Computed values

Task: estimate the r2SCAN result for a gold–lithium defect pair (Au_Si–Li_i) in diamond cubic Si in Fd-3m (charge -2, C3v symmetry, atom: the defect's Li, with 1 Au and 9 Si as neighbours).
Answer: on-site force constant along the stiffest axis (all other atoms fixed) 5.81 eV/Å², intermediate principal value of the onsite force-constant tensor Φii (all other atoms clamped) 3.76 eV/Å² and minimum principal value of the onsite force-constant tensor Φii (all other atoms clamped) 3.71 eV/Å²

Q: What does r2SCAN give for a boron–carbon defect pair (B_Al–C_N) in wurtzite AlN in P63mc (charge 0, C1 but nearly Cs symmetry, atom: the defect's B, with 1 C and 3 N as neighbours)?
A: The on-site force constant along the stiffest axis (all other atoms fixed) is 22.9 eV/Å², the intermediate principal value of the onsite force-constant tensor Φii (all other atoms clamped) is 12.4 eV/Å² and the minimum principal value of the onsite force-constant tensor Φii (all other atoms clamped) is 10.6 eV/Å².

Task: estimate the r2SCAN result for a vacancy of Ge next to interstitial H in rutile GeO2 in P42/mnm (charge -3, Cs symmetry, atom: the defect's H, with 1 O as neighbours).
Answer: on-site force constant along the stiffest axis (all other atoms fixed) 39.7 eV/Å², intermediate principal value of the onsite force-constant tensor Φii (all other atoms clamped) 5.00 eV/Å², minimum principal value of the onsite force-constant tensor Φii (all other atoms clamped) 0.63 eV/Å² and H − D isotopic difference in harmonic zero-point vibrational energy (ZPVE) 85 meV

Q: What does r2SCAN give for a sulfur–vacancy defect pair (S_O–V_Zn) in B4 OZn (charge -2, Cs symmetry, atom: the defect's S, with 3 Zn as neighbours)?
A: The on-site force constant along the stiffest axis (all other atoms fixed) is 12.6 eV/Å², the intermediate principal value of the onsite force-constant tensor Φii (all other atoms clamped) is 11.9 eV/Å² and the minimum principal value of the onsite force-constant tensor Φii (all other atoms clamped) is 8.11 eV/Å².

Task: estimate the r2SCAN result for an aluminum–nitrogen defect pair (Al_Zr–N_O) in HfO4Zr in Pc (polar orthorhombic phase, Hf and Zr in alternate (001) planes, charge +3, at a 3-fold site of O, C1 symmetry, atom: the defect's Al, with 4 O, 1 N, 1 Hf and 1 Zr as neighbours).
Answer: on-site force constant along the stiffest axis (all other atoms fixed) 31.6 eV/Å², intermediate principal value of the onsite force-constant tensor Φii (all other atoms clamped) 21.9 eV/Å² and minimum principal value of the onsite force-constant tensor Φii (all other atoms clamped) 13.4 eV/Å²

Q: What does r2SCAN give for a silicon–oxygen defect pair (Si_Al–O_i) in sapphire (Al2O3) (charge -1, C1 symmetry, atom: the defect's O, with 4 Al and 3 O as neighbours)?
A: The on-site force constant along the stiffest axis (all other atoms fixed) is 32.8 eV/Å², the intermediate principal value of the onsite force-constant tensor Φii (all other atoms clamped) is 20.3 eV/Å² and the minimum principal value of the onsite force-constant tensor Φii (all other atoms clamped) is 18.5 eV/Å².

Task: estimate the r2SCAN result for a boron–boron defect pair (B_C–B_Si) in 4H-CSi (4H polytype, charge -1, Cs symmetry, atom: the defect's B nearest to C, with 3 C and 1 B as neighbours).
Answer: on-site force constant along the stiffest axis (all other atoms fixed) 17.0 eV/Å², intermediate principal value of the onsite force-constant tensor Φii (all other atoms clamped) 16.4 eV/Å² and minimum principal value of the onsite force-constant tensor Φii (all other atoms clamped) 12.5 eV/Å²

Q: What does r2SCAN give for a beryllium–hydrogen defect pair (Be_Ga–H_i) in zinc-blende GaSb (charge 0, C3v symmetry, atom: the defect's Be, with 1 H and 3 Sb as neighbours)?
A: The on-site force constant along the stiffest axis (all other atoms fixed) is 7.34 eV/Å², the intermediate principal value of the onsite force-constant tensor Φii (all other atoms clamped) is 7.34 eV/Å² and the minimum principal value of the onsite force-constant tensor Φii (all other atoms clamped) is 4.53 eV/Å².

Q: What does r2SCAN give for a silicon–yttrium defect pair (Si_Hf–Y_Hf) in HfO2 in Pca21 (charge -1, C1 symmetry, atom: the defect's Si, with 4 O as neighbours)?
A: The on-site force constant along the stiffest axis (all other atoms fixed) is 35.5 eV/Å², the intermediate principal value of the onsite force-constant tensor Φii (all other atoms clamped) is 32.9 eV/Å² and the minimum principal value of the onsite force-constant tensor Φii (all other atoms clamped) is 23.2 eV/Å².

Q: What does r2SCAN give for a silicon–vacancy defect pair (Si_Ga–V_Ga) in zinc-blende AsGa (charge -2, Cs symmetry, atom: the defect's Si, with 4 As as neighbours)?
A: The on-site force constant along the stiffest axis (all other atoms fixed) is 12.9 eV/Å², the intermediate principal value of the onsite force-constant tensor Φii (all other atoms clamped) is 10.9 eV/Å² and the minimum principal value of the onsite force-constant tensor Φii (all other atoms clamped) is 10.8 eV/Å².

Q: What does r2SCAN give for carbon on the sulfur site in 2H-S2W in P63/mmc (2H polytype, at the measured lattice, charge -1, C3v symmetry, atom: the defect's C, with 3 W as neighbours)?
A: The on-site force constant along the stiffest axis (all other atoms fixed) is 17.2 eV/Å², the intermediate principal value of the onsite force-constant tensor Φii (all other atoms clamped) is 16.9 eV/Å² and the minimum principal value of the onsite force-constant tensor Φii (all other atoms clamped) is 16.0 eV/Å².

Q: What does r2SCAN give for a nitrogen–silicon defect pair (N_O–Si_Y) in cubic O3Y2 (charge +4, C1 symmetry, atom: the defect's Si, with 3 O and 1 N as neighbours)?
A: The on-site force constant along the stiffest axis (all other atoms fixed) is 50.2 eV/Å², the intermediate principal value of the onsite force-constant tensor Φii (all other atoms clamped) is 40.8 eV/Å² and the minimum principal value of the onsite force-constant tensor Φii (all other atoms clamped) is 35.4 eV/Å².

Task: estimate the r2SCAN result for a boron–oxygen defect pair (B_Si–O_N) in N2OSi2 in Cmc21 (charge 0, C1 symmetry, atom: the defect's B, with 1 O and 2 N as neighbours).
Answer: on-site force constant along the stiffest axis (all other atoms fixed) 42.4 eV/Å², intermediate principal value of the onsite force-constant tensor Φii (all other atoms clamped) 34.5 eV/Å² and minimum principal value of the onsite force-constant tensor Φii (all other atoms clamped) 14.6 eV/Å²

Q: What does r2SCAN give for nitrogen on the oxygen site in rhombohedral AlLaO3 in R-3c (charge +3, C1 symmetry, atom: the defect's N, with 2 O, 1 Al and 2 La as neighbours)?
A: The on-site force constant along the stiffest axis (all other atoms fixed) is 27.6 eV/Å², the intermediate principal value of the onsite force-constant tensor Φii (all other atoms clamped) is 20.9 eV/Å² and the minimum principal value of the onsite force-constant tensor Φii (all other atoms clamped) is 14.8 eV/Å².

Q: What does r2SCAN give for interstitial C in C in Fd-3m (charge -1, D2 but nearly D2d symmetry, atom: the defect's C, with 3 C as neighbours)?
A: The on-site force constant along the stiffest axis (all other atoms fixed) is 101.2 eV/Å², the intermediate principal value of the onsite force-constant tensor Φii (all other atoms clamped) is 73.8 eV/Å² and the minimum principal value of the onsite force-constant tensor Φii (all other atoms clamped) is 7.57 eV/Å².

Q: What does r2SCAN give for a hydrogen–hydrogen defect pair (H_i–H_i) in BN in F-43m (charge 0, C3v symmetry, atom: the defect's H nearest to N, with 1 N and 1 B as neighbours)?
A: The on-site force constant along the stiffest axis (all other atoms fixed) is 51.4 eV/Å², the intermediate principal value of the onsite force-constant tensor Φii (all other atoms clamped) is 2.32 eV/Å², the minimum principal value of the onsite force-constant tensor Φii (all other atoms clamped) is 2.13 eV/Å² and the H − D isotopic difference in harmonic zero-point vibrational energy (ZPVE) is 92 meV.